[PBEsol] Br3 Ca3 P1 (Pm-3m), uniaxial [001] strain of -1.5% (remark: without LO-TO splitting): highest-frequency Γ mode without LO–TO splitting = 250 cm^-1
[MACE-MPA-0 (machine-learned potential)] Ag1 Au1 Cs4 Cu2 (Pmm2): mean atomic volume = 43.1 Å³/atom
[HISS] Bi1 O2 Y2 (I4/mmm): electronic density of states near the Fermi level (within about 0.2 eV) = 0.094 states/eV per atom
[rVV10] arsenious sulfide (As2S3) (Pnma), at the lattice parameters of Sb2S3: calculated minimum vertical band gap = 0.629 eV; vs expt.: unstrained As2S3 (phase not stated): smallest direct gap = 2.8 eV (single crystal, absorption)
[BLYP] Ir1 Si1 Ta1 (F-43m), biaxial ε∥ = -2.25%, (001) plane: strain-induced change in total energy = 14.72 meV per atom, mean in-plane stress σ∥ (positive = tensile) = -5.822 GPa
[MS1] Al5 N6 Sc1 (P-4m2): mean atomic volume = 11.1 Å³/atom
[MACE-MPA-0 (machine-learned potential)] MgZn3S2Se2 (R3m): minimum optical phonon frequency ω_min at the Γ point (imaginary modes negative) = -63.54 cm^-1
[SevenNet-l3i5 (machine-learned potential)] Br6 Cd1 Ti1 (R-3): minimum optical phonon frequency ω_min at the Γ point (imaginary modes negative) = 24.42 cm^-1